Simulation summary

Crystal & Symmetry & Case & Theory & Remark & Result \\
\hline
zircon-type scandium vanadate & I4_1/amd & - & ensemble Monte Carlo (on r2SCAN's valleys corrected by HSE06) & - & electron peak velocity v_peak at 600 K 0.997 10⁷ cm/s; E-field to attain 90% of max. electron velocity (600 K) 1200 kV/cm; Monte Carlo electron mobility along the field at 600 K 11 cm²/(V s); average electron energy at 100 kV/cm and 600 K 0.086 eV; average electron velocity over the first 50 nm at 100 kV/cm and 600 K 0.11 10⁷ cm/s; v_drift (electrons, F = 100 kV/cm, T = 600 K) 0.11 10⁷ cm/s \\
In2 P4 Sr3 & Pnnm & - & ensemble Monte Carlo (on r2SCAN's valleys corrected by HSE06) & still rising where the simulation ends & electron peak velocity v_peak at 600 K 0.91 10⁷ cm/s \\
CaBe2P2 & P-3m1 & - & ensemble Monte Carlo (on r2SCAN's valleys corrected by HSE06) & still rising where the simulation ends & electron peak velocity v_peak at 600 K 0.84 10⁷ cm/s \\
In2AlP3 & I-4m2 & bands: hse06, direction: fastest, kelvin: 600, field: 100, length: 50, height: 0.02 & ensemble Monte Carlo (on r2SCAN's valleys corrected by HSE06, with an input set by hand) & with an input chosen by hand & electron peak velocity v_peak at 600 K 0.7 10⁷ cm/s; E-field to attain 90% of max. electron velocity (600 K) 69 kV/cm; electron drift velocity reduction from E_peak to 2E_peak (T = 600 K) 8 %; v_drift (electrons, F = 100 kV/cm, T = 600 K) 0.69 10⁷ cm/s; average electron energy at 100 kV/cm and 600 K 0.217 eV; average electron velocity over the first 50 nm at 100 kV/cm and 600 K 0.74 10⁷ cm/s \\